Computed values

LaTaO₄ (space group P2₁/c) by r2SCAN meta-GGA => average nearest-neighbor distance at the 6-coordinate La site 2.440 Å
LaScSi2O7 (space group C2) by DFT (PBEsol) => average nearest-neighbor distance at the 6-coordinate La site 2.421 Å